DFT (PBEsol) run on Co2Ni3Tb (space group Cmmm), +1% biaxial strain in the (100) plane finished: density of states within about 0.2 eV of the Fermi level = 1.772 states/eV per atom, spin polarisation near the Fermi level = -73.01 %, largest spin moment on one atom = 5.773 μB, energy relative to the unstrained cell = 2.255 meV/atom, mean in-plane stress, positive in tension = 2.659 GPa
revPBE run on dinickel germanide (Ni2Ge) (space group P63/mmc) finished: density of states within about 0.2 eV of the Fermi level = 0.644 states/eV per atom
DFT (PBE) run on O6RuSr2Zr (space group I4/m) finished: density of states within about 0.2 eV of the Fermi level = 0.267 states/eV per atom, spin polarisation near the Fermi level = -99.07 %, largest spin moment on one atom = 1.473 μB
DFT (PBE) run on zinc silicon diphosphide (ZnSiP2) (space group P3m1) finished: density of states within about 0.2 eV of the Fermi level = 0.183 states/eV per atom, mean Fermi velocity = 3.279 10⁵ m/s
WC run on Ge3Pb (space group P-4m2) finished: density of states within about 0.2 eV of the Fermi level = 0.114 states/eV per atom
PBE+SOC run on InK2Tl (space group F-43m) finished: density of states within about 0.2 eV of the Fermi level = 0.207 states/eV per atom, mean Fermi velocity = 4.764 10⁵ m/s
WC run on Zr2Sn2SSe7, sheet, +2.4% uniaxial strain in its plane, at right angles to a shortest lattice vector finished: density of states within about 0.2 eV of the Fermi level = 0.183 states/eV per atom
TPSS run on CGeSi4Sn2 (space group Cm), -0.75% biaxial strain in the (001) plane finished: density of states within about 0.2 eV of the Fermi level = 0.121 states/eV per atom, energy relative to the unstrained cell = 1.097 meV/atom, mean in-plane stress, positive in tension = -1.103 GPa
WC run on hcp technetium finished: density of states within about 0.2 eV of the Fermi level = 0.981 states/eV per atom
DFT (LDA) run on Nb2SSe3 (space group P3m1) finished: density of states within about 0.2 eV of the Fermi level = 0.914 states/eV per atom
DFT (PBE) run on AlAsInN (space group R3m) (remark: doubtful) finished: density of states within about 0.2 eV of the Fermi level = 0.264 states/eV per atom, mean Fermi velocity = 7.362 10⁵ m/s
DFT (r2SCAN) run on C16 Zr2Ni (space group I4/mcm) finished: density of states within about 0.2 eV of the Fermi level = 0.933 states/eV per atom
DFT (PBE) run on AlPb (space group R-3m) finished: density of states within about 0.2 eV of the Fermi level = 0.478 states/eV per atom, mean Fermi velocity = 12.30 10⁵ m/s
revPBE run on Ag3Au3Sn2 (space group Pmm2) finished: density of states within about 0.2 eV of the Fermi level = 0.310 states/eV per atom
DFT (LDA) run on AlGaSe3 (space group R-3) (remark: doubtful) finished: density of states within about 0.2 eV of the Fermi level = 0.012 states/eV per atom
r2SCAN+D3(BJ) run on Pt2Se6Sn (space group P-3m1), +3% biaxial strain in the (0001) plane finished: density of states within about 0.2 eV of the Fermi level = 0.128 states/eV per atom, energy relative to the unstrained cell = 19.37 meV/atom, mean in-plane stress, positive in tension = 4.487 GPa
DFT (PBEsol) run on zinc blende iron mononitride, +2.4% biaxial strain in the (001) plane, other dimensions held finished: density of states within about 0.2 eV of the Fermi level = 0.684 states/eV per atom, mean Fermi velocity = 3.537 10⁵ m/s, energy relative to the unstrained cell = 19.64 meV/atom, mean in-plane stress, positive in tension = 13.76 GPa
DFT (LDA) run on IrSi4Ti3 (space group Pm), -3% uniaxial strain along [001] finished: density of states within about 0.2 eV of the Fermi level = 0.535 states/eV per atom, energy relative to the unstrained cell = 5.527 meV/atom, uniaxial stress, positive in tension = -4.279 GPa
DFT (r2SCAN) run on Si2TiZr (space group Pmn21), -3% uniaxial strain along [010] (remark: doubtful: the average over energy may be far from the value at the Fermi level itself, and can even change the other way) finished: density of states within about 0.2 eV of the Fermi level = 0.264 states/eV per atom
PBE+D3(BJ) run on ReSSe (space group R3m) finished: density of states within about 0.2 eV of the Fermi level = 0.690 states/eV per atom, mean Fermi velocity = 3.520 10⁵ m/s, shear modulus (Hill average) = 32.80 GPa, Young's modulus (Hill average) = 82.37 GPa, elastic constant C11 = 148.7 GPa, elastic constant C12 = 9.44 GPa
rev-vdW-DF2 run on Ag2Ga2SSe3 (space group P3m1) finished: density of states within about 0.2 eV of the Fermi level = 0.404 states/eV per atom
DFT (PBE) run on dimanganese trisulfide (Mn2S3) (space group R-3c) (remark: not the ground state; doubtful) finished: density of states within about 0.2 eV of the Fermi level = 0.383 states/eV per atom, spin polarisation near the Fermi level = -89.20 %
DFT (PBE) run on rock salt indium mononitride finished: density of states within about 0.2 eV of the Fermi level = 0.009 states/eV per atom
vdW-DF-cx run on C2Ge2Si3Zr (space group P3m1) finished: density of states within about 0.2 eV of the Fermi level = 0.293 states/eV per atom